Computed values

TaSi3C4 (P3m1); DFT-PBE; formation energy -0.1 eV atom⁻¹
TiVCo$_{2}$Si$_{2}$ (Pmc2$_{1}$), +1.2% uniaxial strain along [001]; PET-OMat-S (machine-learned potential); strain energy 1.058 meV per atom; applied uniaxial stress (σ > 0 for tension) 2.346 GPa
CdZn3STe3 (Pm); DFT-PBE; lattice parameter along the a axis 10.29 Å; length of lattice vector b 4.315 Å; unit-cell edge length c 10.30 Å; density 5.262 g/cm^3; mean nearest-neighbor separation 2.564 Å; lattice parameter β (conventional cell) 93.11 degrees
orthorhombic SiSe2 (Ibam), -1.5% biaxial strain in the (100) plane; PET-OMat-S+D3(BJ) (machine-learned potential); softest optical mode frequency at q = 0 (negative if unstable) 60.19 cm^-1